Crystal	System	Method	Remark	Result
initially bare 4H-SiC(11-20), after adsorbing 14.9 O per nm²	reaction 1/2 O2(g) → O(surface), 1.07 nm² cell	rev-vdW-DF2//r²SCAN+rVV10	r2SCAN+rVV10 missed its lab check on metals; a lower structure may exist; a rebuilt layer, which a real surface needn't reach	average reaction energy from zero to this coverage -3.85 eV; mean ΔE_rxn from 7.5 nm⁻² up to this coverage -3.41 eV
SrO-terminated (001) surface of tetragonal SrTiO₃, bare before adsorbing 2.5 HCl per nm²	reaction HCl(g) → HCl(surface, split or whole), cell area 1.21 nm²	RPBE//r²SCAN+rVV10	not checked against measurements	average reaction energy from zero to this coverage -1.98 eV; mean ΔE_rxn from 0.8 nm⁻² up to this coverage -1.84 eV
initially unpassivated palladium (111) surface with bromine adsorbed to an areal density of 15.3 atoms/nm²	reaction HBr(g) → Br(surface) + 1/2 H2(g), cell area 0.79 nm²	rev-vdW-DF2//r²SCAN+rVV10	r2SCAN+rVV10 missed its lab check; a rebuilt layer, which a real surface needn't reach; its electronic state is in doubt; r2SCAN+rVV10's magnetism here may be an artefact	average reaction energy from zero to this coverage -0.53 eV
initially bare GaAs(110), after adsorbing 5.9 Br per nm²	reaction HBr(g) → Br(surface) + 1/2 H2(g), 1.35 nm² cell	HSE06//r²SCAN+rVV10	r2SCAN+rVV10 missed its lab check on metals; a rebuilt layer, which a real surface needn't reach	average reaction energy from zero to this coverage -0.92 eV
rearranged form of fluorinated α-Al2O3(1-102), with terminal F and bridging F, after adsorbing 6.6 HF per nm²	reaction HF(g) → HF(surface, split or whole), cell area 1.22 nm²	r²SCAN+rVV10	not checked against measurements; a rebuilt layer, which a real surface needn't reach	average reaction energy from zero to this coverage -1.33 eV; mean ΔE_rxn from 4.9 nm⁻² up to this coverage -0.84 eV
reconstructed C54 TiSi₂(001) slab with 5.1 S per nm² adsorbed	reaction S(g) → S(surface), cell area 1.57 nm²	rev-vdW-DF2//r²SCAN+rVV10	not checked against measurements; a rebuilt layer, which a real surface needn't reach	average reaction energy from zero to this coverage -5.19 eV
initially clean monoclinic WO₃(001) with 2.8 O per nm² each replaced by 2 Cl	reaction O(surface) + 2 HCl(g) → 2 Cl(surface) + H2O(g), cell area 1.08 nm²	r²SCAN+rVV10	not checked against measurements	average reaction energy from zero to this coverage -0.64 eV; mean ΔE_rxn from 1.8 nm⁻² up to this coverage -0.65 eV
silicon (111) surface, initially bare with a (2×2) adatom and rest-atom structure, with 5.2 × 10¹⁴ Br atoms/cm² adsorbed	reaction HBr(g) → Br(surface) + 1/2 H2(g), cell area 1.53 nm²	RPBE//r²SCAN+rVV10	r2SCAN+rVV10 missed its lab check on metals; a rebuilt layer, which a real surface needn't reach	average reaction energy from zero to this coverage -1.40 eV
diamond(111), with one H on each top C atom, after adsorbing 2.3 O per nm²	reaction H2O(g) → O(surface) + H2(g), cell area 0.88 nm²	HSE06//r²SCAN+rVV10	r2SCAN+rVV10 missed its lab check on metals	average reaction energy from zero to this coverage 1.01 eV
initially bare hexagonal La2O3(0001), after replacing 5.8 O per nm² by 2 Br each	reaction O(surface) + Br2(g) → 2 Br(surface) + 1/2 O2(g), 1.20 nm² cell	RPBE//r²SCAN+rVV10	not checked against measurements; a rebuilt layer, which a real surface needn't reach	average reaction energy from zero to this coverage -0.97 eV
Ir(111), with a quarter layer of O in fcc hollows (2×2), after adsorbing 23.6 F per nm²	reaction HF(g) → F(surface) + 1/2 H2(g), 1.02 nm² cell	r²SCAN+rVV10	this method missed its lab check; a rebuilt layer, which a real surface needn't reach	average reaction energy from zero to this coverage 0.70 eV
hydroxylated bixbyite Y2O3(111), with 3.1 bridging OH per nm², after replacing 1.0 OH per nm² by Br	reaction OH(surface) + HBr(g) → Br(surface) + H2O(g), 1.94 nm² cell	r²SCAN+rVV10	not checked against measurements	average reaction energy from zero to this coverage -1.22 eV; mean ΔE_rxn from 0.5 nm⁻² up to this coverage -1.20 eV
initially bare rutile GeO2(110), after replacing 5.6 O per nm² by 2 Br each	reaction O(surface) + 2 HBr(g) → 2 Br(surface) + H2O(g), 1.07 nm² cell	RPBE//r²SCAN+rVV10	not checked against measurements; a rebuilt layer, which a real surface needn't reach; sensitive to the slab's thickness	average reaction energy from zero to this coverage -1.05 eV; mean ΔE_rxn from 3.7 nm⁻² up to this coverage -2.85 eV
initially unpassivated rhodium (111) surface with sulfur adsorbed to an areal density of 5.4 atoms/nm²	reaction 1/2 S2(g) → S(surface), cell area 0.75 nm²	r²SCAN+rVV10	this method missed its lab check; r2SCAN+rVV10's magnetism here may be an artefact	average reaction energy from zero to this coverage -3.24 eV; mean ΔE_rxn from 4.0 nm⁻² up to this coverage -3.14 eV
initially unpassivated tungsten (110) surface with bromine adsorbed to an areal density of 7.1 atoms/nm²	reaction HBr(g) → Br(surface) + 1/2 H2(g), cell area 0.85 nm²	rev-vdW-DF2//r²SCAN+rVV10	r2SCAN+rVV10 missed its lab check	average reaction energy from zero to this coverage -2.01 eV
Cl/GaN(101̄0) with 6.1 Cl atoms nm⁻² adsorbed on the originally clean surface	reaction Cl(g) → Cl(surface), cell area 0.99 nm²	r²SCAN+rVV10	not checked against measurements; a rebuilt layer, which a real surface needn't reach	average reaction energy from zero to this coverage -2.94 eV